Calculated properties

| compound | system | theory | remark | passivation reaction energy (negative if exothermic) exchanging atoms with F2 molecules and O2 molecules (Fermi level at mid-gap of monolayer WS2) [eV] |
|---|---|---|---|---|
| an O dangling bond (backed by two Hf) with F in place of the O near the interface of amorphous HfO2 on monolayer WS2 | 1.5 Å into the amorphous HfO2 from interface 2 | r²SCAN+rVV10 | one site in one model; not checked against measurements | -2.18 |